DFT results

Formula & Space group & Theory & Result \\
\hline
orthorhombic LiMgAlO3(010) & Imm2 & r²SCAN & surface energy 1.02 J/m² \\
PbPt3O7 & R-3 & r²SCAN & net magnetic moment 0.00 μB per atom \\
tetragonal AgZn2BO4 & I-42m & strained cells' levels (r2SCAN, without spin-orbit coupling) & holes' deformation potential 2.5 eV \\
rhombohedral Hf6Al7(11-20) & R-3m & r²SCAN & work function 4.28 eV \\
orthorhombic RbSn3Sb3 & Cmc21 & strained cells' stresses (r2SCAN) & longitudinal modulus, as AMSET was given it 28 GPa \\
tetragonal Ga2Te5(110) & P4/mcc & r2SCAN+rVV10 & work function 4.06 eV \\
cubic AlZr4Se8 & F-43m & r2SCAN+rVV10 & volume 24.2 Å³ per atom \\
tetragonal LiSnSb(101) & P4/nmm & r²SCAN & surface energy 0.33 J/m² \\